Simulation summary

exchange reaction IrCl(CO)3(g) + Al(CH3)3(g) → Ir(CH3)(CO)3(g) + Al(CH3)2Cl(g) / ωB97X-D3(BJ) / r_Ir–C (new bond in product 1): 2.14 Å / Mayer bond order of the new Ir-C bond in the first product: 0.82 / Hirshfeld charge q(Ir) in the first product: -0.03 e / d(Al–Cl) of the new bond in the second product: 2.11 Å / Mayer bond order (MBO) of the newly formed Al–Cl bond in the second product: 1.14 / Hirshfeld atomic charge of Al in the second reaction product: 0.58 e
amorphous AlN, one Kr atom, at one cell's bottleneck, centred 0.85 Å from the nearest atom of the undisturbed glass, closest contact Kr to N 2.60 Å / r2SCAN+rVV10 (remark: a learned potential made the glass; bonds of the glass change; the gas only turns or shifts at the saddle; a lower path may be missing) / hop length: 0.3 Å / largest net host-atom displacement for the hop across the barrier: 0.7 Å / single-hop migration barrier from the shallower site (coarser settings): 0.02 eV / single-hop migration barrier from the deeper site (coarser settings): 0.16 eV
reaction RuH4(g) + e⁻ → RuH3⁺(g, rearranged) + H⁻(g) + e⁻ / B2GP-PLYP-D3(BJ)//ωB97X-D3(BJ) (remark: not checked against measurements) / minimum energy thermochemically required for the reaction at 0 K: 10.17 eV
the reaction CHNH2* → CNH2* + H* on Al-terminated RuAl(100) / harmonic transition-state theory on RPBE//rev-vdW-DF2 / log10(kf/s⁻¹) at 200 °C: 2.7 / log10(kf/s⁻¹) at 300 °C: 4.5 / log10(kf/s⁻¹) at 400 °C: 5.8 / log10(k_rev/s⁻¹) at 300 °C, per site at unit coverages: 7.6
bare (0001) face of ruthenium, reaction Ru(cymene)(chd) → C16H21Ru* + H* (by C-H scission; Ru(cymene)(chd) = (1,3-cyclohexadiene)(p-cymene)ruthenium) at a full inhibitor layer of bis(dimethylamino)dimethylsilane (bound by SiMe2(NMe2)2 → SiC6H17N2* + ½ H2; 1.9 per nm²), less one molecule per cell,, surface cell area 1.57 nm², p = 10 Pa / transition-state theory on r2SCAN+rVV10 (remark: not checked against measurements; a spectator ligand has slipped on or left its metal; assumes that the H is carried off; from a constrained structure, not a true saddle; the top may be a constrained point on the way into the layer; with estimated vibrations) / log10 of the net rate per site in s⁻¹ at 150 °C, ignoring competing reactions: 1.6 / log10 of the net rate per site in s⁻¹ at 250 °C, ignoring competing reactions: 1.7 / log10 of the net rate per site in s⁻¹ at 350 °C, ignoring competing reactions: 1.1
adsorbate-free Mo (110) facet, surface Mo atom (bonded to 10 Mo, and to C of the adsorbate; level with the adsorbate-free surface's top heavy atom) beside intact adsorbed benzaldehyde, at a coverage of 0.89/nm² / r2SCAN ΔSCF on r2SCAN+rVV10 geometries (remark: its lab check passed, but had no case like this) / BE(Mo 3d5/2) relative to the Fermi edge with single-line experimental calibration: 227.72 eV / XPS chemical shift of Mo 3d5/2 from the substrate component: -0.18 eV / initial-state part of BE(Mo 3d5/2) − BE(substrate Mo 3d5/2): -0.07 eV / final-state contribution to the Mo 3d5/2 core-level shift relative to the substrate peak: -0.11 eV
Ni(dmap) adsorbed on Ni(111), dmap: 1-dimethylamino-2-propoxide / rev-vdW-DF2 / shortest adsorbate-surface Ni-Ni bond length: 2.27 Å / nearest-neighbour O_ads–Ni_surf distance: 1.95 Å / largest C-C bond length inside the adsorbate: 1.53 Å / intra-adsorbate Ni–O bond length: 1.93 Å / intra-adsorbate C–O bond length: 1.43 Å / intra-adsorbate Ni–N bond length: 2.03 Å
gaseous Mo(O)H, name: hydridooxomolybdenum / ωB97M-V//ωB97X-D3(BJ) (remark: the doublet is spin-contaminated, so the true gap may differ much) / doublet–quartet electronic energy gap (ED − EQ): 0.35 eV
tantalum nitride (P-6m2), Cu diffusion by exchange with a vacancy, N-substitutional, in a pair with V_N, rich limits at Δμi = 0 or zero vacancy formation energy, whichever is reached first, without other compounds / r²SCAN (remark: this method missed its lab check; may not be converged with the cell's size; diffusion in real samples may be far faster) / Ta-rich activation energy for diffusion via equilibrium vacancies: 5.05 eV / N-rich activation energy for diffusion via equilibrium vacancies: 7.70 eV
polar o-ZrO2 with 6.25% of the cations replaced by Nd and 1.56% of the O sites left vacant as compensation, mechanically free, single Zr30Nd2O63 SQS, monodomain, long axis as 1, polarization as 3, sign of P taken from the fluorite reference / r2SCAN+rVV10 (remark: not checked against measurements) / elastic stiffness coefficient c11 (Voigt notation): 347 GPa / elastic stiffness coefficient c22 (Voigt notation): 359 GPa / elastic stiffness coefficient c33 (Voigt notation): 354 GPa / elastic stiffness coefficient c23 (Voigt notation): 119 GPa / elastic stiffness coefficient c13 (Voigt notation): 107 GPa / elastic stiffness coefficient c12 (Voigt notation): 137 GPa
InGaZnO4 (amorphous), Ga atom (bonded to 4 O; 2.62 Å from the defect) at interstitial H (charge -1; as a hydroxyl; nearest metals Ga at 2.3 Å, In at 2.4 Å, Ga at 2.4 Å, Ga at 2.6 Å and In at 3.0 Å) / r²SCAN (remark: such values missed their lab check; a learned potential made the glass; metals trap two of the electrons, and in HSE06 such forms are almost never as stable as charge +1; includes a lasting rearrangement of the glass) / NQCC C_Q for Ga-71: 22.7 MHz / EFG asymmetry parameter η: 0.86
indium zinc oxide (amorphous, 1 In per 2 Zn), quenched sample no. 1, free of defects / HSE06 ΔSCF on r2SCAN geometries (remark: such values missed their lab check; a learned potential made the glass) / change in the mean O 1s − In 3d binding energy difference relative to crystalline In2O3: -0.11 eV / change in the mean O 1s − Zn 2p binding energy difference relative to crystalline ZnO: -0.60 eV